Computed values

| Formula | Space group | Method | Result |
|---|---|---|---|
| LiBaCeSe₃ | Cmcm | r2SCAN+rVV10 | selenium 4p band centre (filled states only, valence band top at zero) -2.83 eV |
| ThOs4As12 | Im-3 | r2SCAN | arsenic 4s band centre (filled states only, valence band top at zero) -11.34 eV; number of electrons in occupied 4p states per As atom 3.3; arsenic 4p band centre (filled states only, valence band top at zero) -3.87 eV |
| Cs₂KLuCl₆ | Fm3̄m | r2SCAN+rVV10 | lutetium 4f band centre (filled states only, valence band top at zero) -2.19 eV; number of electrons in occupied 3p states per Cl atom 5.6; chlorine 3p band centre (filled states only, valence band top at zero) -0.92 eV |
| SrLaAgS3 | Pnma | r2SCAN+rVV10 | sulfur 3p band centre (filled states only, valence band top at zero) -1.99 eV |